Within rev-vdW-DF2, cubic Al3Fe (Pm-3m, #221) (remark: doubtful) is found to have a density of states within about 0.2 eV of the Fermi level of 0.722 states/eV per atom and a mean Fermi velocity of 3.773 10⁵ m/s. monoclinic ZrPdCo2Si4 (Pm, #6) (at 8 gigapascals) was studied in r²SCAN, where its density of states within about 0.2 eV of the Fermi level equals 0.378 states/eV per atom. monoclinic W2MoGeSi5 (Cm, #8) (under biaxial strain of +0.75% in the (001) plane) was studied in PBE (remark: doubtful), where its density of states within about 0.2 eV of the Fermi level equals 0.108 states/eV per atom. CaZrMn4Si4 (C2/m) was studied in PBEsol, where its density of states within about 0.2 eV of the Fermi level equals 0.548 states/eV per atom, its spin polarisation near the Fermi level equals 8.61 % and its largest spin moment on one atom equals 1.890 μB. Within MS2, orthorhombic HfSc (Cmmm, #65) is found to have a density of states within about 0.2 eV of the Fermi level of 1.872 states/eV per atom. westerveldite (FeAs) (strained +1.2% in shear between [001] and [100]) was studied in PBE (remark: doubtful), where its density of states within about 0.2 eV of the Fermi level equals 0.288 states/eV per atom. cubic Co2RuSi (Fm-3m, #225) (keeping the Co2FeSi lattice) was studied in LAK, where its density of states within about 0.2 eV of the Fermi level equals 0.428 states/eV per atom, its mean Fermi velocity equals 5.795 10⁵ m/s, its spin polarisation near the Fermi level equals -23.77 % and its largest spin moment on one atom equals 1.751 μB. Within PBE+D3(BJ), Ga4S3Se3 (P2/m) (remark: doubtful) is found to have a density of states within about 0.2 eV of the Fermi level of 0.173 states/eV per atom. Within PBEsol, tetragonal W3Ge2Si4 (I4/mmm, #139) is found to have a density of states within about 0.2 eV of the Fermi level of 0.149 states/eV per atom. trigonal ordered Hf0.5Ti0.5Te2 (P-3m1, #164) ([11-20] axis strained uniaxially by -1.5%) was studied in PBE+D3(BJ), where its density of states within about 0.2 eV of the Fermi level equals 0.399 states/eV per atom, its energy relative to the unstrained cell equals 1.445 meV/atom and its uniaxial stress, positive in tension equals -1.156 GPa. trigonal CuAl2 (P-3m1, #164) was studied in PBEsol, where its density of states within about 0.2 eV of the Fermi level equals 0.244 states/eV per atom, its Drude plasma energy (mean over directions) equals 7.562 eV, its Drude plasma energy (in the basal plane) equals 8.263 eV, its Drude plasma energy (along c) equals 5.918 eV, its resistivity times mean free path, ρλ (mean over directions) equals 10.18 10⁻¹⁶ Ω m² and its resistivity times mean free path, ρλ (in the basal plane) equals 8.997 10⁻¹⁶ Ω m². Within PBEsol, orthorhombic LaPt (Cmcm, #63) is found to have a density of states within about 0.2 eV of the Fermi level of 0.733 states/eV per atom and a mean Fermi velocity of 5.468 10⁵ m/s. tetragonal ThTc2Si2 (I4/mmm, #139) (under biaxial strain of +0.8% in the (001) plane) was studied in PBEsol, where its density of states within about 0.2 eV of the Fermi level equals 0.954 states/eV per atom and its mean in-plane stress, positive in tension equals 0.882 GPa. C16 Zr2Ni (under biaxial strain of +1.6% in the (001) plane) was studied in BLYP, where its density of states within about 0.2 eV of the Fermi level equals 1.217 states/eV per atom, its energy relative to the unstrained cell equals 5.199 meV/atom and its mean in-plane stress, positive in tension equals 2.571 GPa. tetragonal Hf2TiP2O (I4/mmm, #139) was studied in PBE, where its density of states within about 0.2 eV of the Fermi level equals 0.722 states/eV per atom. Within PBEsol, monoclinic AgLiH2O2 (Pm, #6) (at 4 gigapascals) is found to have a density of states within about 0.2 eV of the Fermi level of 0.044 states/eV per atom. Within PBE, orthorhombic TaTi2VSi4 (Pmmm, #47) (under biaxial strain of -2.4% in the (001) plane) is found to have a density of states within about 0.2 eV of the Fermi level of 0.562 states/eV per atom, an energy relative to the unstrained cell of 9.102 meV/atom and a mean in-plane stress, positive in tension of -4.096 GPa. Within RPBE, rhombohedral PbZnTe2 (R-3m, #166) is found to have a density of states within about 0.2 eV of the Fermi level of 0.159 states/eV per atom and a mean Fermi velocity of 5.556 10⁵ m/s. tetragonal Ba2SnTe4 (I4/mmm, #139) was studied in PBEsol, where its density of states within about 0.2 eV of the Fermi level equals 0.752 states/eV per atom. monoclinic VPtSe4 (C2/m, #12) (under biaxial strain of -2.4% in the (100) plane) was studied in optB88-vdW, where its density of states within about 0.2 eV of the Fermi level equals 0.420 states/eV per atom, its spin polarisation near the Fermi level equals 56.82 % and its largest spin moment on one atom equals 1.239 μB. cubic V3Si (ε_biax = -3% in the (111) plane, all other strains zero) was studied in PBE, where its density of states within about 0.2 eV of the Fermi level equals 1.405 states/eV per atom, its energy relative to the unstrained cell equals 33.72 meV/atom and its mean in-plane stress, positive in tension equals -14.95 GPa. RuN (P-62m) (on the lattice of TaN) was studied in r²SCAN, where its density of states within about 0.2 eV of the Fermi level equals 0.800 states/eV per atom, its spin polarisation near the Fermi level equals -7.15 % and its largest spin moment on one atom equals 1.150 μB. trigonal VReSTe3 (P3m1, #156) (at 1 gigapascals) was studied in LDA, where its density of states within about 0.2 eV of the Fermi level equals 0.989 states/eV per atom. cubic CuNiAuZn (F-43m, #216) was studied in r²SCAN, where its density of states within about 0.2 eV of the Fermi level equals 0.423 states/eV per atom and its mean Fermi velocity equals 7.860 10⁵ m/s. Within AM05, B2 MgTl (under biaxial strain of +1.5% in the (001) plane) is found to have a density of states within about 0.2 eV of the Fermi level of 0.392 states/eV per atom, a mean Fermi velocity of 12.52 10⁵ m/s and a mean in-plane stress, positive in tension of 0.801 GPa. Within PBE, tetragonal ZrMoN2 (P4/mmm, #123) (keeping the ZrTiN2 lattice) is found to have a density of states within about 0.2 eV of the Fermi level of 0.661 states/eV per atom and a mean Fermi velocity of 5.059 10⁵ m/s. tetragonal FePtPd3Ni3 (P-4m2, #115) was studied in LDA, where its density of states within about 0.2 eV of the Fermi level equals 1.320 states/eV per atom, its spin polarisation near the Fermi level equals -66.30 % and its largest spin moment on one atom equals 3.174 μB. Mo3Ir (Pm-3n) (+0.75% biaxial strain in the (110) plane) was studied in PBEsol, where its density of states within about 0.2 eV of the Fermi level equals 1.192 states/eV per atom, its energy relative to the unstrained cell equals 2.402 meV/atom and its mean in-plane stress, positive in tension equals 3.422 GPa. Within PBEsol+SOC, bcc Rb is found to have a density of states within about 0.2 eV of the Fermi level of 0.890 states/eV per atom and a mean Fermi velocity of 7.305 10⁵ m/s. Within AM05, tetragonal ordered Ga0.25Al0.75S (I-42m, #121) is found to have a density of states within about 0.2 eV of the Fermi level of 0.075 states/eV per atom. A two-dimensional structure of HfMoSe10 was studied in PBEsol, where its density of states within about 0.2 eV of the Fermi level equals 0.385 states/eV per atom. VO2 (I41/amd) was studied in r²SCAN, where its density of states within about 0.2 eV of the Fermi level equals 0.548 states/eV per atom, its spin polarisation near the Fermi level equals 100 % and its largest spin moment on one atom equals 1.132 μB.